{"formula": "orthorhombic BaTiO₃", "xc": "evGW0", "calculated bandgap energy [eV]": 4.41, "observed": "BaTiO3 (perovskite): band gap = 3.2 eV (approximate, undoped)"}